Calculations on the Fe_Os defect in dysprosium osmium silicide (DyOs₂Si₂) [I4/mmm] (25% Fe doping) with PBEsol yield an electronic DOS in a window of about ±0.4 eV centered on the Fermi energy of 1.441 states/eV per atom, a spin polarization near the Fermi level of -56.68 %, a total spin magnetic moment of the cell of 9.887 Bohr magnetons and a largest atomic spin magnetic moment of 4.761 Bohr magnetons. Calculations on PtTaNbS4Se2 [Cm] with r2SCAN+D3(BJ) yield a bulk modulus K of 47 GPa.